Formula, Space group, Functional, Computed band gap [eV]
Mg4ZnO5, C2/m, HSE06, 5.4
orthorhombic Sn3GeO8, Immm, DD-r2SCANH with spin-orbit coupling, 4.0